DFT results

A magnesium atom occupying a zinc lattice site next to an indium atom occupying a zinc lattice site in wurtzite ZnO (charge +1, atom: O with 1 Mg at 1.99 Å, 2 Zn at 2.01 Å and 1 In at 2.06 Å, 2.0 Å from the defect) was studied in DFT (r2SCAN), where its O Bader charge q (ground state) equals -1.34 e and its O Bader charge variation ΔQ with respect to the perfect lattice equals -0.07 e.
Within transition-state theory on rev-vdW-DF2//r2SCAN+rVV10, the reaction Ru(tmm)(CO)3 → Ru(CO)3* + tmm* (Ru(tmm)(CO)3 = tricarbonyl(trimethylenemethane)ruthenium) at a full inhibitor layer of benzenethiol (bound by PhSH → C6H5S* + ½ H2; 5.4 per nm²) on pristine Cu(111) (1.48 nm² cell, gas at 10 Pa) (remark: not checked against measurements; a surface atom is drawn up, over an unknown barrier; from a constrained structure, not a true saddle; its electronic state is in doubt; with estimated vibrations) is found to have a log10 of the first-order rate constant for reaction of the adsorbed species, in s⁻¹, at 250 °C of -20.0.